First-principles data

When monoclinic Cu2InAlO4 [P2/c] is calculated with DFT-r2SCAN, the bulk modulus B is 160 GPa.
When CsSc2ZrTe2 [P4/mmm] is calculated with DFT-PBEsol, the bulk modulus B is 47 GPa.
When orthorhombic Cs2K2ZnIn2As4 [Pccm] is calculated with DFT-r2SCAN, the bulk modulus B is 19 GPa.
When cubic Ra2RuH6 [Fm-3m] is calculated with r²SCAN+rVV10, the bulk modulus B is 43 GPa.
When tetragonal Sr4LaAsSe4 [P42/m] is calculated with r²SCAN+rVV10, the bulk modulus B is 51 GPa.
We ran DFT-r2SCAN on RbHf7Nb2N10 [P-6m2] and found that its bulk modulus B is 228 GPa.
We ran DFT-r2SCAN on AcW2Si2C [P4/mmm] and found that its bulk modulus B is 171 GPa.
We ran DFT-r2SCAN on orthorhombic LuMgAlO4 [Pnma] and found that its bulk modulus B is 194 GPa.